amorphous oxide of Ga and Zn in the atomic ratio 1:2, Zn atom (bonded to 4 O at 1.91 to 2.37 Å), quenched sample no. 3, free of defects | HSE06 on r2SCAN geometries (remark: such values missed their lab check; a learned potential made the glass) | C_Q(⁶⁷Zn): 40.3 MHz
amorphous oxide of In and Zn in the atomic ratio 1:1, Zn atom (neighbours O at 1.87, 1.95 and 2.12 Å; H at 1.71 Å; nearest metal In at 2.88 Å; 1.71 Å from the defect) at an O vacancy holding one H (charge +1; as H on metal; the missing O was bonded to 2 In and 2 Zn; nearest metals Zn at 1.9 Å, In at 2.1 Å, In at 2.2 Å, Zn at 2.3 Å and Zn at 3.0 Å) | r²SCAN (remark: such values missed their lab check; a learned potential made the glass) | C_Q(⁶⁷Zn): -26.3 MHz | quadrupole asymmetry parameter η: 0.57
amorphous oxide of In and Zn in the atomic ratio 2:1, Zn atom (bonded to 4 O; 3.23 Å from the defect) at interstitial H (charge -1; as a hydroxyl; nearest metals In at 2.4 Å, In at 2.7 Å, In at 2.7 Å, In at 2.8 Å and Zn at 2.8 Å) | r²SCAN (remark: such values missed their lab check; a learned potential made the glass; the structure isn't a minimum in HSE06; it may ionize in a larger cell; metals trap two of the electrons, and in HSE06 such forms are almost never as stable as charge +1) | C_Q(⁶⁷Zn): 23.0 MHz | quadrupole asymmetry parameter η: 0.81
amorphous In-Ga-Zn oxide (In:Ga:Zn = 2:1:2), Zn atom (bonded to 4 O; 3.11 Å from the defect) at interstitial H (charge -1; as a hydroxyl; nearest metals Zn at 2.4 Å, In at 2.5 Å, Zn at 2.7 Å, In at 2.9 Å and In at 3.0 Å) | HSE06 on r2SCAN geometries (remark: such values missed their lab check; a learned potential made the glass; it may ionize in a larger cell; metals trap two of the electrons, and in HSE06 such forms are almost never as stable as charge +1) | C_Q(⁶⁷Zn): 22.3 MHz
amorphous InGaZnO4, Zn atom (bonded to 5 O; 3.87 Å from the defect) at an O vacancy (charge +2; the missing O was bonded to 1 In, 1 Ga and 2 Zn; nearest metals Zn at 1.9 Å, Ga at 2.0 Å, Zn at 2.4 Å, In at 2.5 Å and Ga at 3.2 Å) | HSE06 on r2SCAN geometries (remark: such values missed their lab check; a learned potential made the glass) | C_Q(⁶⁷Zn): 12.1 MHz
a-In–Ga–Zn–O with cation ratio In:Ga:Zn = 1:1:2, Zn atom (bonded to 4 O; 2.48 Å from the defect) at interstitial H (charge -1; as H on metal; nearest metals Zn at 1.8 Å, Zn at 1.8 Å, Zn at 2.5 Å, Zn at 2.7 Å and In at 3.0 Å) | HSE06 on r2SCAN geometries (remark: such values missed their lab check; a learned potential made the glass; usually not the lowest form at this charge) | C_Q(⁶⁷Zn): -22.6 MHz
amorphous Ga-Zn oxide (Ga:Zn = 1:1), Zn atom (bonded to 5 O; 3.28 Å from the defect) at interstitial H (charge -1; as H on metal; nearest metals Ga at 1.6 Å, Ga at 2.5 Å, Zn at 2.7 Å, Ga at 2.8 Å and Zn at 3.0 Å) | HSE06 on r2SCAN geometries (remark: such values missed their lab check; a learned potential made the glass; usually not the lowest form at this charge; includes a lasting rearrangement of the glass) | C_Q(⁶⁷Zn): 30.3 MHz
a-In–Ga–Zn–O with cation ratio In:Ga:Zn = 2:1:3, Zn atom (bonded to 4 O; 2.90 Å from the defect) at interstitial H (charge +1; as a hydroxyl; nearest metals Zn at 2.4 Å, In at 2.7 Å, In at 2.7 Å, Zn at 2.9 Å and Zn at 3.0 Å) | LAK on r2SCAN geometries (remark: such values missed their lab check; a learned potential made the glass; the sign means little, as η is near 1) | C_Q(⁶⁷Zn): 32.8 MHz
amorphous Ga-Zn oxide (Ga:Zn = 1:5), Zn atom (bonded to 5 O; to 4 O without the defect; 2.65 Å from the defect) at interstitial H (charge -1; as a hydroxyl; nearest metals Ga at 2.3 Å, Zn at 2.6 Å, Zn at 2.7 Å, Ga at 2.7 Å and Ga at 3.4 Å) | LAK on r2SCAN geometries (remark: such values missed their lab check; a learned potential made the glass; metals trap two of the electrons, and in HSE06 such forms are almost never as stable as charge +1) | C_Q(⁶⁷Zn): -15.5 MHz
amorphous In-Zn oxide (In:Zn = 5:1), Zn atom (bonded to 4 O at 1.89 to 2.12 Å), defect-free, quenched sample 5 | HSE06 on r2SCAN geometries (remark: such values missed their lab check; a learned potential made the glass; the sign means little, as η is near 1) | C_Q(⁶⁷Zn): -15.5 MHz
a-In–Ga–Zn–O with cation ratio In:Ga:Zn = 5:1:6, Zn atom (bonded to 3 O; to 4 O without the defect; 2.88 Å from the defect) at an O vacancy (charge +2; the missing O was bonded to 1 In and 3 Zn; nearest metals Zn at 2.2 Å, In at 2.3 Å, Zn at 2.3 Å, Zn at 2.9 Å and Zn at 3.7 Å) | r²SCAN (remark: such values missed their lab check; a learned potential made the glass; includes a lasting rearrangement of the glass) | C_Q(⁶⁷Zn): 55.1 MHz | quadrupole asymmetry parameter η: 0.47
amorphous oxide of In and Zn in the atomic ratio 1:5, Zn atom (bonded to 4 O; 3.61 Å from the defect) at an O vacancy holding one H (charge +1; as H on metal; the missing O was bonded to 1 In and 3 Zn; nearest metals Zn at 2.0 Å, Zn at 2.2 Å, In at 2.6 Å, Zn at 2.7 Å and Zn at 3.2 Å) | HSE06 on r2SCAN geometries (remark: such values missed their lab check; a learned potential made the glass) | C_Q(⁶⁷Zn): -12.8 MHz
a-In–Ga–Zn–O with cation ratio In:Ga:Zn = 1:3:2, Zn atom (neighbours O at 1.91, 1.93 and 2.02 Å; H at 1.82 Å; nearest metal Zn at 3.00 Å; 1.82 Å from the defect) at interstitial H (charge -1; as H on metal; nearest metals Zn at 1.8 Å, In at 2.0 Å, Zn at 2.0 Å, Ga at 3.1 Å and Zn at 3.6 Å) | r²SCAN (remark: such values missed their lab check; a learned potential made the glass; usually not the lowest form at this charge; includes a lasting rearrangement of the glass) | C_Q(⁶⁷Zn): 21.9 MHz | quadrupole asymmetry parameter η: 0.66
amorphous Ga-Zn oxide (Ga:Zn = 5:1), Zn atom (with a share of the trapped electrons; neighbours O at 2.00, 2.08 and 2.18 Å; nearest metal Ga at 2.51 Å; 2.6 Å from the defect) at interstitial H (charge -1; as a hydroxyl; nearest metals Ga at 2.4 Å, Ga at 2.6 Å, Zn at 2.6 Å, Ga at 2.7 Å and Zn at 2.9 Å) | r²SCAN (remark: such values missed their lab check; a learned potential made the glass; metals trap two of the electrons; includes a lasting rearrangement of the glass) | C_Q(⁶⁷Zn): -22.4 MHz | quadrupole asymmetry parameter η: 0.79
amorphous oxide of In and Zn in the atomic ratio 1:2, Zn atom (bonded to 4 O at 1.95 to 2.00 Å), quenched sample no. 3, free of defects | r²SCAN (remark: such values missed their lab check; a learned potential made the glass) | C_Q(⁶⁷Zn): -19.0 MHz | quadrupole asymmetry parameter η: 0.29
a-In–Ga–Zn–O with cation ratio In:Ga:Zn = 2:1:1, Zn atom (bonded to 4 O; 3.47 Å from the defect) at interstitial H (charge -1; as H on metal; nearest metals In at 1.8 Å, In at 1.9 Å, Zn at 2.7 Å, Zn at 3.0 Å and In at 3.2 Å) | HSE06 on r2SCAN geometries (remark: such values missed their lab check; a learned potential made the glass; usually not the lowest form at this charge) | C_Q(⁶⁷Zn): 29.9 MHz